| crystal | case | method | change in the cell's outward dipole (at the transition state, from the surface before the step) [e Å] | Hirshfeld charge of the reacting Si atom (at the transition state) [e] | Hirshfeld charge of the reacting C atom (at the transition state) [e] | Hirshfeld charge of the reacting Cl atom (at the transition state) [e] | Hirshfeld charge of the reacting H atom (at the transition state) [e] | change in the cell's outward dipole (with the products adsorbed, from the surface before the step) [e Å] |
|---|---|---|---|---|---|---|---|---|
| Si(100)-(2×1):Cl with one Cl per dimer atom | etch step (*Si)2(*SiCl)CCl + HCl(g) → (*Si)(*SiCl)CHCl + *SiCl (HCl breaking the C-Si back bond; C in place of the reacting Si atom), periodic slab with a lateral area of 1.18 nm² | r2SCAN+rVV10 | -0.03 | 0.11 | -0.15 | -0.11 | 0.01 | -0.03 |